Calculated properties

Task: estimate the PBEsol result for Sn5SiC6 (Cm).
Answer: mean distance from Si to its 2 nearest neighbours 1.972 Å and mean distance from Sn to its 2 nearest neighbours 2.243 Å

Q: What does HISS give for Y5ScC4 (C2/m)?
A: The calculated band gap is 0.00 eV.